Computed values

Crystal  Space group  System  measured  Method  Remark  Result
CoB  Cmcm  +2.4% axial strain in the [100] direction  -  DFT (LDA)  -  DOS(E_F) 0.333 states/eV per atom; ⟨v_F⟩ 3.315 10⁵ m/s; strain energy per atom 3.541 meV per atom; uniaxial tensile stress (negative in compression) 6.653 GPa
MgCuO2  R-3m  -  -  DFT-PBE  -  DOS(E_F) 0.907 states/eV per atom; ⟨v_F⟩ 1.316 10⁵ m/s; electron spin polarization in an energy window around E_F -100 %; maximum spin magnetic moment on a single atom 0.585 μ_B
WC-type TaN  -  -  -  DFT-r2SCAN  -  DOS(E_F) 0.026 states/eV per atom
NiAg  R-3m  under biaxial strain of +2% in the (11-20) plane  -  DFT-PBEsol  -  DOS(E_F) 1.053 states/eV per atom; ⟨v_F⟩ 3.268 10⁵ m/s
TiAs  P63/mmc  -  -  DFT-PBEsol  -  DOS(E_F) 0.910 states/eV per atom; electron spin polarization in an energy window around E_F 4.35 %; maximum spin magnetic moment on a single atom 0.224 μ_B
Ba2TiNbO6  P4/mmm  -2% uniaxial strain along [100]  -  vdW-DF-cx  -  DOS(E_F) 0.195 states/eV per atom; strain energy per atom 5.035 meV per atom; uniaxial tensile stress (negative in compression) -6.434 GPa
silver subfluoride (Ag2F)  P-3m1  -  -  DFT-r2SCAN  -  DOS(E_F) 0.111 states/eV per atom
Fe2CoPd  P4/mmm  with the lattice vectors of Fe2CoNi  -  rVV10  -  DOS(E_F) 1.167 states/eV per atom; ⟨v_F⟩ 2.430 10⁵ m/s; electron spin polarization in an energy window around E_F -75.44 %; maximum spin magnetic moment on a single atom 2.621 μ_B
Al4C2Ge  R3m  -  -  DFT-r2SCAN  -  DOS(E_F) 0.235 states/eV per atom
YInN2  P4/mmm  under biaxial strain of -1% in the (001) plane  -  DFT-PBEsol  -  DOS(E_F) 0.014 states/eV per atom; strain energy per atom 3.059 meV per atom; average in-plane stress (tensile positive) -3.580 GPa
VN  P4/nmm  -  -  LDA (VWN)  -  DOS(E_F) 0.778 states/eV per atom; ⟨v_F⟩ 4.523 10⁵ m/s
Ni  Fm-3m  -  ordered moment 0.6 μB (fcc, for Ni, 0 K, neutron diffraction)  DFT-PBE  -  DOS(E_F) 1.721 states/eV per atom; ⟨v_F⟩ 2.914 10⁵ m/s; electron spin polarization in an energy window around E_F -79.48 %; maximum spin magnetic moment on a single atom 0.687 μ_B
PtNi3Al4  P4/mmm  under biaxial strain of +1.6% in the (001) plane  -  revPBE  -  DOS(E_F) 0.413 states/eV per atom
Mg7La  P4/mmm  under biaxial strain of +1% in the (001) plane  -  DFT (LDA)  -  DOS(E_F) 0.553 states/eV per atom
GaSb  I4mm  P = 1.5 GPa  -  optB88-vdW  -  DOS(E_F) 0.584 states/eV per atom; ⟨v_F⟩ 7.881 10⁵ m/s
HfCoVSi2  I-4m2  -  -  DFT-PBEsol  -  DOS(E_F) 0.622 states/eV per atom; electron spin polarization in an energy window around E_F -15.95 %; maximum spin magnetic moment on a single atom 0.831 μ_B
NiCu  I4_1/amd  -  -  DFT-PBE  -  DOS(E_F) 1.038 states/eV per atom; ⟨v_F⟩ 1.942 10⁵ m/s
cubic Laves phase NaAu2  -  under biaxial strain of -0.5% in the (001) plane  -  DFT-PBEsol  -  DOS(E_F) 0.237 states/eV per atom; average in-plane stress (tensile positive) -0.494 GPa
Ti2S3O  Amm2  +0.8% axial strain in the [010] direction  -  DFT-r2SCAN  -  DOS(E_F) 0.064 states/eV per atom
HfTiN2  Pmmn  -  -  DFT-PBE  doubtful  DOS(E_F) 0.364 states/eV per atom
AgHg2N  P4/mmm  -  -  DFT-PBEsol  -  DOS(E_F) 0.383 states/eV per atom; ⟨v_F⟩ 6.535 10⁵ m/s; stiffness matrix element C11 66.55 GPa; stiffness matrix element C12 47.09 GPa; stiffness matrix element C13 20.91 GPa; stiffness matrix element C33 140.4 GPa
TiSiTe2  Pmm2  -  -  rev-vdW-DF2  -  DOS(E_F) 0.503 states/eV per atom
TiSi2  Immm  -  -  r2SCAN+D3(BJ)  -  DOS(E_F) 0.401 states/eV per atom; ⟨v_F⟩ 6.857 10⁵ m/s
cubic VC  -  -  -  WC  -  DOS(E_F) 0.570 states/eV per atom; ⟨v_F⟩ 4.637 10⁵ m/s